Compound, Space group, Functional, Calculated energy gap [eV], measured
monoclinic Au2P4Sr3, C2/m, HSE06, 0.00, -
hexagonal NiTiZn, P-62m, r2SCAN, 0.00, -
cubic F6MoV, Fm-3m, HSE06, 2.32, -
C18H16N4O, C2/c, HSE06, 3.73, -
trigonal CaLiO4P, P31c, HSE06, 6.94, -
Ba3Cr2MoO9, P63/mmc, HSE06, 2.48, -
monoclinic C11H14N2O2, C2/c, HSE06, 5.23, -
tetragonal Ag2AlScTe4, I-4, HSE06, 2.16, -
monoclinic AlCe3, P21/m, r2SCAN, 0.00, "AlCe3 (α, Ni3Sn type, P63/mmc): band gap = 0 eV (a metal, no gap)"
monoclinic CdCu2GeSSe3, Cm, HSE06, 1.02, -
CeNi4Si, Cmmm, HSE06, 0.00, -
tetragonal BrTe2Tl5, I4/mcm, HSE06, 0.32, -